compound	symmetry	system	functional	remark	result
Ga3Cu2La	P6/mmm	neutral Cu self-interstitial, supercell of 36 atoms	r2SCAN	-	largest displacement magnitude among host-lattice atoms 0.451 Å
(110) SnPb3Se3Te surface	P4mm	film 6.3 angstroms in thickness	PBEsol	-	E_vac − E_VBM 3.95 eV
GaLa2Si3	Fmmm	La-site K (next to 4 Ga and 8 Si), K doping level: 12.5%	PBEsol	-	electronic DOS in a window of about ±0.4 eV centered on the Fermi energy 0.527 states/eV per atom
(010) MnZrP surface	Pnma	film 3.6 angstroms in thickness	HSE06	doubtful: the result may owe much to the strain of another method's geometry	total magnetic moment per atom 0.68 μB/atom
RuOsTe4	P2/m	(110) surface, 12.8 Å film	HSE06	-	E_vac − E_VBM 5.01 eV
MgB2C2	Pnnm	neutral C-on-B antisite, supercell of 60 atoms	LC-ωPBE	doubtful	calculated largest eigenvalue gap in the neighborhood of the Fermi level 4.404 eV; net spin magnetisation per cell 1 μB
NiSrGe2	Cmmm	-	PBEsol	-	E_f -0.54 eV/atom
Au2Zr	-	(110)-oriented film, around 10 angstroms thick, outermost gold swapped out for cadmium	PBEsol	-	electronic DOS in a window of about ±0.2 eV centered on the Fermi energy 0.864 states/eV per atom